{"formula": "Mg5CaSb4", "sg": "P-3m1", "case": "temperature: 900, bands: hse06, doping: 19", "xc": "Boltzmann transport in two models of scattering (r²SCAN's bands fitted to HSE06's, with spin-orbit coupling)", "two-signed thermopower at 900 K [uV/K]": 89}